First-principles data

- Ti3Rh2CoAl3 (P-62m): PBEsol speed of sound (shear waves, polycrystal) 3.064 km/s, Debye temperature from elastic constants 421.9 K
- LaAuOS (Cmme): WC speed of sound (shear waves, polycrystal) 1.948 km/s, Debye temperature from elastic constants 244.5 K
- Zn5Se2S2Te (Imm2): Stillinger-Weber (force field) speed of sound (shear waves, polycrystal) 2.606 km/s, Debye temperature from elastic constants 306.2 K
- ordered K0.4Na0.6H (C2/m): PBEsol speed of sound (shear waves, polycrystal) 3.074 km/s, Debye temperature from elastic constants 392.5 K
- SiCO4 (C2221): PET-OMAD-S (machine-learned potential) speed of sound (shear waves, polycrystal) 4.753 km/s, Debye temperature from elastic constants 713.3 K
- Cu2AlGaCl8 (C2): Hartree-Fock (remark: doubtful: it relaxed to a cell whose proportions differ from the given one's by over 8%) speed of sound (shear waves, polycrystal) 1.073 km/s, Debye temperature from elastic constants 107.6 K
- FeRuSi2 (P4/mmm): PBEsol speed of sound (shear waves, polycrystal) 3.821 km/s, Debye temperature from elastic constants 565.2 K
- β-zirconium monosilicide (Cmcm): PBEsol speed of sound (shear waves, polycrystal) 4.120 km/s, Debye temperature from elastic constants 526.1 K
- Li3Zr3Pd2PtGa3 (Imm2): PBEsol speed of sound (shear waves, polycrystal) 2.836 km/s, Debye temperature from elastic constants 378.8 K
- ordered Ba0.5Sr0.5C2 (P-1): PBEsol speed of sound (shear waves, polycrystal) 1.794 km/s, Debye temperature from elastic constants 220.1 K
- Zr4Fe2Pd2Bi3Sb (C2): PBEsol speed of sound (shear waves, polycrystal) 2.435 km/s, Debye temperature from elastic constants 296.4 K
- Ta5Mo (Cmmm): HSE06 speed of sound (shear waves, polycrystal) 1.918 km/s, Debye temperature from elastic constants 247.7 K